Computed values

Crystal; Symmetry; Method; Result
CaAgAu2; Cmcm; r²SCAN; "Ca-site Vzz -0.53 ×10²¹ V/m²; EFG asymmetry (Ca) 0.16; absolute value of the nuclear quadrupole coupling constant of calcium 0.525 MHz; highest ν_NQR(Ca) 0.112 MHz; Ag-site Vzz 3.53 ×10²¹ V/m²; EFG asymmetry (Ag) 0.46"
Hf2Cu2Ga3; Cmcm; r²SCAN; "Cu-site Vzz -1.49 ×10²¹ V/m²; EFG asymmetry (Cu) 0.34; absolute value of the nuclear quadrupole coupling constant of copper 7.95 MHz; highest ν_NQR(Cu) 4.05 MHz"
Ca12Cu6In; Im-3; r²SCAN; "Ca-site Vzz 1.47 ×10²¹ V/m²; EFG asymmetry (Ca) 0.38; absolute value of the nuclear quadrupole coupling constant of calcium 1.45 MHz; highest ν_NQR(Ca) 0.306 MHz; Cu-site Vzz 3.20 ×10²¹ V/m²; EFG asymmetry (Cu) 0.02"
Na3WF8; C2/c, No. 15; r²SCAN+U; "W-site Vzz -21.5 ×10²¹ V/m²; EFG asymmetry (W) 0.46"